(11-20)-oriented ordered LaAs0.5Sb0.5 surface (space group P6_3/mmc, no. 194), d_slab = 11.0 Å | HSE (remark: doubtful: the gap is so narrow that the bands may be crossed or inverted) | computed smallest direct gap: 0.273 eV
Ga3B2P3Sb2 (space group R3m), (11-20) surface, 3.8 Å film | HSE | computed smallest direct gap: 1.881 eV
(001)-oriented CsTeSe3 surface (space group P2_1/c, no. 14), d_slab = 19.6 Å | DFT-LDA | computed smallest direct gap: 0.935 eV
GaAl4As2Sb3 (space group I-4m2) | r2SCAN+SOC | computed smallest direct gap: 1.064 eV
Pb3CdS2Se2 (space group R-3m), (11-20) surface, 4.2 Å film | SCAN+rVV10 | computed smallest direct gap: 2.220 eV
ZnNaCsS2, (001)-cut slab, approximately 8 Å thick, indexed in the ordered unit cell, with Te on the outermost S sites | BLYP | computed smallest direct gap: 1.871 eV
(11-20)-oriented LaCaPTe surface (space group R3m, no. 160), d_slab = 15.1 Å | HSE | computed smallest direct gap: 1.326 eV
(001)-oriented rock-salt PbPo surface, d_slab = 6.6 Å | TASK | computed smallest direct gap: 1.763 eV
(001)-oriented scheelite-type CrSrO4 surface, d_slab = 6.1 Å | HSE | computed smallest direct gap: 4.245 eV
(010)-oriented Tl2Se3 surface (space group C2/c, no. 15), d_slab = 9.4 Å | r²SCAN | computed smallest direct gap: 1.083 eV
CuLi5O4, (100)-cut slab, approximately 10 Å thick, indexed in the ordered unit cell, with K on the outermost Li sites | HISS | computed smallest direct gap: 1.425 eV
(100)-oriented CdKAs surface (space group P4/nmm, no. 129), d_slab = 6.8 Å | HSE | computed smallest direct gap: 0.807 eV
(100)-oriented Hg2CdTe3 surface (space group I-4m2, no. 119), d_slab = 6.9 Å | r²SCAN | computed smallest direct gap: 1.199 eV
CdZn2Se3 (space group P31m), (10-10) surface, 12.2 Å film | HSE12s+SOC | computed smallest direct gap: 2.514 eV
(001)-oriented InBr2 surface (space group Pnna, no. 52), d_slab = 5.2 Å | MS1 | computed smallest direct gap: 3.349 eV
Mo2TiS3Se3 (space group Cm, no. 8), 2D form, 1L | rVV10 | computed smallest direct gap: 0.265 eV